Calculated properties

## clean TiN(100), Al atom (in C2H6Al; bonded to 2 C, and to N and Ti of the surface) of the adsorbed product of the step AlMe3 → AlMe2* + Me*, surface concentration Γ = 0.86 nm⁻²
r²SCAN+rVV10 results
remark: the program warned about the relaxation's electronic state; the product may have lower forms
minimum bond distance r_min(Al–C): 1.99 Å
longest Al-C bond distance: 2.00 Å
adsorbate–substrate bond distance d(Al–N): 1.92 Å
adsorbate–substrate bond distance d(Al–Ti): 2.69 Å
z − z(top heavy atom of the adsorbate-free surface): 1.9 Å